Calculated properties

[DFT-r2SCAN] excess chlorine atom in a-W₄N, in one cell, at the most stable site, with nearby atoms W 2.39, W 2.43, W 2.53, W 2.54, W 2.55, W 2.61, W 2.95 Å away (remark: a most stable site has a host atom moved to another place, and a lower one may have been missed; a learned potential made the glass): lowest of the three Cl vibrational frequencies with host atoms fixed = 270 1/cm, second-highest of the three vibrational frequencies of Cl in the frozen host = 315 1/cm, wavenumber of the highest of three localised chlorine modes in a rigid host = 345 1/cm
[rev-vdW-DF2] atomic Cl on the Al/Co-terminated CoAl(110) surface, 1.5 Cl atoms/nm², most stable site: lowest of the three vibrational frequencies of Cl (host atoms fixed) = 117 1/cm, Cl vibrational frequency (second highest of three modes, frozen lattice) = 129 1/cm, wavenumber ν̃ of the highest of three localised chlorine vibrations in a static lattice = 230 1/cm